Computed values

According to PET-OMAD-S (machine-learned potential), the (100) surface of Hf2TiN3 (space group P21/m) (5.4 Å film) has a surface energy of 2.88 J/m2.
According to HSE06, the (11-20) surface of Ga2Al3PAs4 (space group R3m) (8.0 Å film) has a calculated smallest direct gap of 2.168 eV.